Simulation summary

Crystal; Symmetry; Case; Method; Result; experiment
FeGdSi; P4/nmm; -; DFT-r2SCAN; bulk elastic modulus 83 GPa; -
α-aluminum oxide; R-3c; -; r²SCAN, quasi-harmonic to first order; "mean linear thermal expansion coefficient at 300 K from r2SCAN 5.6 ppm/K; linear thermal expansivity α averaged from 300 K to 1000 K using the r2SCAN meta-GGA 7.7 ppm/K; r2SCAN Grüneisen parameter γ at 300 K 1.36; αV BT (300 K, r²SCAN) 4.18 MPa/K"; linear thermal expansion coefficient = 6.5 10⁻⁶/K (corundum, 273 to 373 K), Grüneisen parameter = 1.32 (α, rhombohedral, high-temperature value, thermal expansion)
MoVFeO7; P-1; -; r²SCAN+U; atomic volume 18.2 Å3/atom; -
CsCaCl3 (cesium calcium chloride); I4/mcm; -; r²SCAN0; net magnetization 0.00 Bohr magnetons per atom; -
FeLiSe2; Pna21; -; DFT-r2SCAN; atomic volume 23.2 Å3/atom; -
Li2GeN2; P21/c; -; r²SCAN+rVV10; atomic volume 9.9 Å3/atom; -
CoTe (cobalt(II) telluride); P63/mmc; double counting: fixed, kelvin: 600; PBEsol+DMFT at 600 K with a fixed double counting, paramagnetic; "charge gap of the paramagnetic DMFT solution 0.0 eV; DMFT quasiparticle mass enhancement m*/mb 2.1; γ per formula unit (DMFT) 9.2 mJ/(mol K²); largest long-lived local moment along one axis in paramagnetic DMFT 0.6 Bohr magnetons; maximum DMFT instantaneous local moment √⟨m_z²⟩ 1.49 Bohr magnetons"; -
SnPdBa; P4/nmm; -; DFT-r2SCAN; formation enthalpy -0.72 eV per atom; -
Al6Mg19O28; R-3m; -; r²SCANh; net magnetization 0.00 Bohr magnetons per atom; -
BaThO3; R-3c; -; DFT-r2SCAN; formation enthalpy -3.63 eV per atom; -
ordered Cs1.75Na1.25CeF6; R3m; -; r²SCAN+U; "density 4.40 g/cc; energy relative to competing phases 30 meV/atom"; -
Cu3InSnSe5; Cm; -; r²SCAN+rVV10; atomic volume 23.5 Å3/atom; -